Simulation summary

Compound; System; experimental value; Functional; Optical anisotropy Δn
chalcopyrite silver gallium sulfide; geometry: r2SCAN; size of the birefringence = 0.054 (ne < no); r2SCAN with independent particles and G0W0's gap, at long wavelengths; 0.0531